Computed values

SrCuP (P63/mmc), neutral Cu vacancy, 24-atom cell, from the pure elements by PBE (remark: doubtful: it includes the strain energy of another functional's geometry) -> E_f 0.61 eV